{"formula": "ZrNb2AlC2", "sg": "Cmcm", "xc": "r²SCAN", "formation energy [eV/atom]": -0.7}
{"formula": "junction between AgTaO3 and NaSbO3, pseudomorphic on LSAT(001)", "xc": "a dielectric-dependent hybrid+SOC", "remark": "this method failed a lab check: barrier for electrons", "electron barrier from the first layer into the second [eV]": -1.07}
{"formula": "InSe(0001) [P63/mmc]/trigonal Pd3P2S8(0001) interface", "xc": "r2SCAN+rVV10 with HSE06 band edges", "valence offset (film less substrate) [eV]": 1.42, "conduction offset (film less substrate) [eV]": 0.0181}
{"formula": "Pt/GaAs(110) stack", "xc": "r²SCAN", "interface energy [J/m²]": -0.862}
{"formula": "cubic NaI(100)/cubic RuSi(100) interface", "xc": "r2SCAN+rVV10 with HSE06 band edges", "valence offset (film less substrate) [eV]": -1.94, "conduction offset (film less substrate) [eV]": 1.83}
{"formula": "Cd9 O2 S7", "sg": "P-4m2", "case": "start: r²SCAN", "xc": "GW (G0W0@r2SCAN)", "calculated band gap [eV]": 1.7}
{"formula": "rhombohedral LaAlO3(10-14) with a cubic Pt(110) overlayer, fit 2", "xc": "r2SCAN+rVV10", "remark": "this method failed a lab check: work of separation", "work of separation [J/m²]": 1.74}
{"formula": "junction between CdSe and CdMgSe (Cd content 56.25%), pseudomorphic on Zn0.125Cd0.875Se(001)", "xc": "HSE06+SOC", "electron barrier from the first layer into the second [eV]": 0.502, "hole barrier from the first layer into the second [eV]": 0.330, "calculated first layer's gap [eV]": 1.37, "calculated second layer's gap [eV]": 2.21}
{"formula": "cubic NaBr(110)/tetragonal AgInSe2(110) interface", "xc": "r2SCAN+rVV10 with HSE06 band edges", "valence offset (film less substrate) [eV]": -1.96, "conduction offset (film less substrate) [eV]": 2.50}
{"formula": "HoPtAl", "sg": "P-62m", "xc": "r²SCAN", "energy given off on taking up solid Mg [eV per Mg atom]": 0.00, "mass that the first step takes up as Mg [%]": 0.0}
{"formula": "trigonal MgBr2(0001) with a hexagonal Ti2AlN(0001) overlayer", "xc": "r2SCAN+rVV10", "remark": "this method failed a lab check: work of separation", "work of separation [J/m²]": 0.216}
{"formula": "monolayer ZrSSe stacked on monolayer MoSe2", "xc": "r2SCAN+rVV10 with HSE06 band edges", "electron barrier from the lower sheet into the upper [eV]": -1.08}
{"formula": "amorphous HfO2/Sr3Ir interface", "xc": "r²SCAN", "remark": "a learned potential made the glass; this method failed a lab check: effective work function on HfO₂", "effective work function [eV]": 3.26}
{"formula": "Ag(111)/CaSnO3(001) interface", "xc": "r2SCAN+rVV10 with HSE06 band edges", "electron barrier [eV]": 0.863}
{"formula": "Ca2PbHfO6", "sg": "P21/m", "xc": "GGA-PBEsol", "formation energy [eV/atom]": -2.6}
{"formula": "Zn5Si2O8(O2)", "sg": "C2221", "xc": "TASK", "calculated excess of the least direct gap over the band gap in TASK [eV]": 0.03}